DFT results

PBEsol+D3 gives monoclinic BS2 (P21/c, monoclinic) (remark: doubtful: it includes the strain energy of another functional's geometry) a ΔHf of -0.45 eV atom⁻¹.
r2SCAN predicts that hexagonal Sc3PdPt2Sn3 intermetallic (P-62m, hexagonal) has a ΔHf of -1.02 eV atom⁻¹.
r2SCAN gives tetragonal Ni2InSn3 intermetallic (P42/mcm, tetragonal) a ΔHf of -0.17 eV atom⁻¹.
r²SCAN+rVV10 predicts that rhombohedral Hg2Zn3Se3Te2 (R3m, rhombohedral) (remark: doubtful: it includes the strain energy of another functional's geometry) has a ΔHf of -0.44 eV atom⁻¹.
optPBE-vdW gives a sheet of rhombohedral ordered NiTe0.5Se1.5 (R-3m, rhombohedral) (1-layer-thick film) a ΔHf of -0.13 eV atom⁻¹.
SOGGA predicts that ZnAl (P4/mmm) (remark: doubtful: it includes the strain energy of another functional's geometry) has a ΔHf of 0.03 eV atom⁻¹.
PET-OMat-S (machine-learned potential) gives trigonal ordered Al0.875In0.125P (P-3m1, trigonal) a ΔHf of -0.28 eV atom⁻¹.
SOGGA predicts that RbK3Ga4H4 (Pm) has a ΔHf of -0.16 eV atom⁻¹.
vdW-DF2 gives tetragonal beryllium tin antimonide (BeSnSb2) (I-42d, tetragonal) a ΔHf of 0.02 eV atom⁻¹.
vdW-DF predicts that Hf3Ni2Zn9 (Immm) (remark: doubtful: it includes the strain energy of another functional's geometry) has a ΔHf of -0.24 eV atom⁻¹.
HSE06+D3(BJ) predicts that monoclinic ordered In0.625Ga0.375Se (Pm, monoclinic) has a ΔHf of -0.60 eV atom⁻¹.
PET-OMat-S (machine-learned potential) predicts that cubic IrIn2 intermetallic (Fm-3m, cubic) has a ΔHf of -0.19 eV atom⁻¹.
PBEsol gives CoPt2Cu2 (R3m) a ΔHf of -0.03 eV atom⁻¹.
HSE06 gives orthorhombic scandium silver tin sulfide (ScAgSnS4) (Imma, orthorhombic) a ΔHf of -1.02 eV atom⁻¹.
rMS-RPBEl predicts that tetragonal ordered Hg0.5Zn0.5S (I-42d, tetragonal) has a ΔHf of -0.37 eV atom⁻¹.
r2SCAN predicts that orthorhombic Al2Ga2PSb3 (Amm2, orthorhombic) has a ΔHf of -0.28 eV atom⁻¹.